PET-OMAD-S (machine-learned potential) gives La4ZnAg2Ga [R3m] (R3m order with 75% unlike pairs) an E_form of -0.4 eV atom⁻¹. r2SCAN predicts that Ag3NbS2Se2 [Cmm2] has an E_form of -0.5 eV atom⁻¹. PBEsol predicts that ordered Hf0.5Ti1.5Sn [P-3m1] has an E_form of -0.3 eV atom⁻¹. LDA predicts that Nb2Ru5Co [Pmmm] (remark: doubtful: it includes the strain energy of another functional's geometry) has an E_form of -0.1 eV atom⁻¹. PBEsol gives Zr2AgAuHg4 [Amm2] an E_form of -0.2 eV atom⁻¹. PBEsol gives WPt7 [Fm-3m] an E_form of -0.1 eV atom⁻¹. MACE-MPA-0 (machine-learned potential) predicts that FePt3Pd12 [P4/mmm] has an E_form of 0.0 eV atom⁻¹. PBEsol+D3(BJ) gives Bi4P3Se [Pm] (remark: doubtful: it includes the strain energy of another functional's geometry) an E_form of 0.0 eV atom⁻¹.